First-principles data

r²SCAN+SOC predicts that neutral Va(Sn) in monoclinic Ag3Cu3AlSn [Pm, monoclinic] (32-atom cell) has an average DOS within approximately ±0.4 eV of the Fermi level of 0.293 states/eV per atom.
PBE gives 2H-BaMnO3(11-20) surface [P63/mmc, hexagonal] (5.8 Å film) (remark: not the ground state) a surface energy γ of 0.70 J/m^2.
WC gives hexagonal Mo3Sn [P63/mmc, hexagonal] an average DOS within approximately ±0.2 eV of the Fermi level of 0.645 states/eV per atom.
MACE-MPA-0 (machine-learned potential) gives a neutral S-on-Bi antisite in TlBiS2 [R-3m] (28-atom cell, from the pure elements) an E_form of 2.77 eV.
PBEsol gives tetragonal ordered Mg0.5Zn0.5F2 [P-421m, tetragonal] (remark: doubtful) a hole conductivity effective mass (directional harmonic mean) of 4.787 m_0.
r2SCAN gives N(O) (site 3 of 4) in monoclinic LaScSi2O7 [C2, monoclinic] (4.76% N) a lattice parameter along the a axis of 6.939 Å, a lattice constant b of 8.854 Å, a cell parameter along the c axis of 4.691 Å, an average distance from the dopant atom to the nearest neighboring atom of 1.707 Å and an atomic volume change ΔΩ/Ω0 of 0.922 %.
rev-vdW-DF2 gives monoclinic ordered BiSbSe0.5Te2.5 [C2/m, monoclinic] a mean atomic volume of 32.9 Å³/atom.
r2SCAN gives neutral Va(N) (site 3 of 4) in alpha-Ge3N4 (28-atom cell, Ge-rich) (remark: doubtful) an E_form of 2.78 eV.
r2SCAN gives rock salt YBi(001) surface [Fm-3m, cubic] (9.4 Å film) (remark: doubtful: it includes the strain energy of another functional's geometry) a surface energy γ of 0.53 J/m^2.
r2SCAN predicts that monoclinic ordered In0.25Ga0.5Al0.25P [Cm, monoclinic] has a lattice parameter along the a axis of 14.62 Å, a lattice constant b of 3.925 Å, a cell parameter along the c axis of 6.797 Å and a β angle of the conventional unit cell of 117.6 degrees.
PBE+D4 predicts that neutral H(i) in rhombohedral ordered Al0.5In1.5S3 [R3, rhombohedral] (30-atom cell, from the pure elements) (remark: doubtful: it includes the strain energy of another functional's geometry) has an E_form of 1.11 eV.
rVV10 predicts that a sheet of MoSTe [R3m] (2 layers) has a cleavage energy of 0.67 J/m^2.